First-principles data

crystal & symmetry & functional & E$_{f}$ [eV atom⁻¹] \\
\hline
K$_{4}$SnS$_{4}$ & P$\bar{4}$3n & r²SCAN+rVV10 & -1.25 \\
K$_{2}$Ni$_{2}$O$_{3}$ & I2$_{1}$3 & r²SCAN+U & -1.12 \\
Hf$_{2}$TaPbB$_{4}$ & Immm & r²SCAN & -0.78 \\
MgMo$_{3}$Te$_{4}$ & P$\bar{1}$ & r²SCAN & -0.43 \\
Ti$_{3}$Al$_{2}$N$_{2}$ & R$\bar{3}$m & r²SCAN+rVV10 & -1.29 \\
Ti5Ta3N8 & Im-3m & r²SCAN & -1.61 \\
Mg$_{3}$VS$_{4}$ & R$\bar{3}$m & r²SCAN+rVV10 & -1.60 \\
RhTi4Te10 & C2/m & r²SCAN+rVV10 & -0.74 \\
SrH$_{2}$Te$_{2}$O$_{8}$ & P2$_{1}$/c & r²SCAN & -1.45 \\
AlTe & P-6m2 & HSE06+D3 & -0.39 \\
Cr$_{5}$IrTa$_{6}$O$_{24}$ & P2/m & r²SCAN+U & -2.73 \\
NiMnF$_{8}$ & P2$_{1}$2$_{1}$2 & r²SCAN+rVV10 & -2.09 \\
Ta$_{2}$MoTe$_{6}$ & C2/m & r²SCAN+D4 & -0.37 \\
Tb$_{3}$Cu$_{3}$AlSi$_{2}$ & Cmc2$_{1}$ & r²SCAN & -0.62 \\
Ba$_{2}$CaRuO$_{6}$ & Fm$\bar{3}$m & r²SCAN & -2.43 \\
ScSeBr & Pmmn & r²SCAN+rVV10 & -1.96 \\
Ba$_{2}$NiTiO$_{6}$ & P$\bar{3}$m1 & r²SCAN+U & -2.57 \\
Au & R-3 & r²SCAN+rVV10 & 0.06 \\
Ti$_{2}$ReCoNiGa & P3m1 & r²SCAN & -0.48 \\
InW3Re3S8 & R3 & r²SCAN+rVV10 & -0.60 \\
Pd$_{8}$Au$_{7}$In$_{3}$ & Cmmm & r²SCAN+rVV10 & -0.35 \\
RbK2VSe3S & Pnma & r²SCAN+rVV10 & -1.31 \\
K$_{2}$TlIn$_{9}$Ga$_{6}$O$_{24}$ & C2/m & r²SCAN & -1.86 \\
Ti$_{2}$Ta$_{3}$Au$_{2}$ & I4/mmm & r²SCAN & -0.26 \\